Calculated properties

Ta2Mo2S3Se5 (P3m1), neutral S-on-Mo antisite (site 1 of 2), 36-atom cell | optB88-vdW | N(E) within ~0.4 eV of E_F 0.480 states/eV per atom